Formula & Symmetry & Case & Method & κ_lat [W/m·K] & κ_lat without phonon-isotope scattering [W/m·K] & Lattice thermal conductivity κL for 100 nm grains [W/m·K] & Lattice heat diffusivity [mm²/s] & ρc_v [MJ/(m³ K)] & Heat-capacity-weighted mean anharmonic linewidth relative to frequency (%) \\
\hline
MgCd2ZnSe4 & I-4 & at 300 K & r²SCAN+rVV10 & 5.1 & 5.2 & 2.4 & 3.4 & 1.50 & 1.5 \\